Calculated properties

## Hf2CSn MAX phase [P63/mmc, no. 194]
DFT (LDA) results
volume per atom: 16.6 Å³/atom

## W2SSe3 [Pmn21, no. 31], +3.6% shear strain between [100] and [010]
rev-vdW-DF2 results
strain energy: 1.306 meV atom⁻¹
shear component of the stress tensor: 0.556 GPa

## PtCo3Ge2Si2 [Pm], +2% uniaxial strain along [001], other dimensions held
TPSS results
electronic density of states near the Fermi level (within about 0.2 eV): 0.370 states/eV per atom

## TaWMoP3 [P3m1]
MACE-MPA-0 (machine-learned potential) results
heat of formation: -0.63 eV/atom

## Zr2Co21C6 [Fm-3m, no. 225]
DFT (PBE) results
volume per atom: 9.8 Å³/atom

## W3MoO12 [Pmm2, no. 25], +0.75% biaxial strain in the (100) plane
HSE06@PBE results
calculated band gap Eg: 1.99 eV

## Ge4SSe2Te [Pm, no. 6]
rev-vdW-DF2 results
orientationally averaged effective hole mass (harmonic average): 0.538 mₑ

## CaMnFeP2 [I-4m2]
AM05 results
electronic density of states near the Fermi level (within about 0.2 eV): 0.858 states/eV per atom
spin polarization ratio near the Fermi energy: -20.06 %
largest local magnetic moment (spin contribution): 0.267 μ_B

## HfTi2N3 [P-3m1, no. 164], -1% uniaxial strain along [0001]
DFT (PBEsol) results
a-axis lattice constant: 3.068 Å
lattice constant c: 7.349 Å
density ρ: 8.769 g/cm3
nearest-neighbor distance averaged over all atoms: 2.140 Å
shortest N nearest-neighbour distance: 2.114 Å
largest N–ligand distance in the first coordination shell: 2.195 Å

## WSTe [P-6m2, no. 187]
LDA (VWN) results
remark: doubtful: the gap is so narrow that the bands may be crossed or inverted
calculated minimum direct band gap: 0.236 eV

## Hg4SSeTe2 [P3m1, no. 156]
Stillinger-Weber (force field) results
volume per atom: 29.9 Å³/atom

## BAl2As2Sb [Imm2, no. 44]
HSE06@PBE results
calculated band gap Eg: 1.45 eV

## NaLiNb2O6 [R3, no. 146]
DFT (PBE) results
ε(0): 36.2

## B-Ta2O5
HSE06@PBE results
calculated band gap Eg: 5.01 eV
experiment: Ta2O5 (phase not stated): band gap = 4.0 eV

## WVS3Se [P3m1]
PBE+D3(BJ) results
heat of formation: -0.89 eV/atom

## cubic CaHfO3
DFT (PBE) results
electron band mass: 0.52 mₑ

## CoPd3Ni2 [Amm2, no. 38], +3% biaxial strain in the (001) plane
DFT (LDA) results
calculated band gap Eg: 0.00 eV

## Hg2Zn3SeTe4 [Imm2], +3% biaxial strain in the (001) plane, other dimensions held
DFT (LDA) results
remark: doubtful
strain energy: 15.78 meV atom⁻¹

## W2Mo2Se7Te [Pm, no. 6]
DFT (LDA) results
calculated band gap Eg: 0.77 eV

## NiZrF6 [Fm-3m]
MS2 results
magnetic moment per atom: 0.25 μB/atom

## Ga3AlN4 [Pm, no. 6], -2% biaxial strain in the (001) plane
DFT (PBE) results
electron band mass: 0.21 mₑ

## NiSe, ultrathin sheet
DFT (r2SCAN) results
E_vac − EF: 4.65 eV

## AlNbO4 [P-4m2, no. 115]
DFT (PBE) results
remark: doubtful
orientationally averaged effective hole mass (harmonic average): 1.066 mₑ

## Hf2Zr3TaN6 [P3m1, no. 156], -1.5% biaxial strain in the (0001) plane
DFT (r2SCAN) results
volume per atom: 11.4 Å³/atom

## L12 Ni3Mn [Pm-3m]
DFT (PBE) results
electronic density of states near the Fermi level (within about 0.2 eV): 0.820 states/eV per atom
spin polarization ratio near the Fermi energy: -9.10 %
largest local magnetic moment (spin contribution): 3.601 μ_B
experiment: ordered moment = 3.2 μB (for Mn, ordered alloy)

## AuGaO2 [P4/mmm, no. 123]
DFT (r2SCAN) results
remark: doubtful: the average over energy may be far from the value at the Fermi level itself, and can even change the other way
electronic density of states near the Fermi level (within about 0.2 eV): 0.477 states/eV per atom

## Co3Ni3Cd2C2 [P4mm, no. 99]
MACE-MPA-0 (machine-learned potential) results
ΘD (elastic): 415.5 K

## LiCaGaAs2 [P3m1, no. 156], -3.6% biaxial strain in the (0001) plane, other dimensions held
PBE+D3 results
remark: without LO-TO splitting
top zone-centre optical mode: 421 1/cm

## Cd7ZnS8 [P3m1], +1.6% biaxial strain in the (11-20) plane
Stillinger-Weber (force field) results
strain energy: 5.195 meV atom⁻¹
half-trace of the in-plane stress tensor (compression negative): 2.111 GPa

## TiWN2 [P4/mmm], on the lattice of TiNbN2
DFT (PBEsol) results
remark: doubtful
mean Fermi speed: 6.201 10⁵ m/s

## In3Ga3Al2As8 [P3m1, no. 156], -2.4% biaxial strain in the (0001) plane
DFT (PBE) results
a-axis lattice constant: 4.069 Å
lattice constant c: 27.83 Å
density ρ: 5.023 g/cm3
nearest-neighbor distance averaged over all atoms: 2.513 Å
shortest Ga nearest-neighbour distance: 2.494 Å
largest Ga–ligand distance in the first coordination shell: 2.510 Å

## Ni4B3 [C2/c, no. 15]
WC results
electronic density of states near the Fermi level (within about 0.4 eV): 0.410 states/eV per atom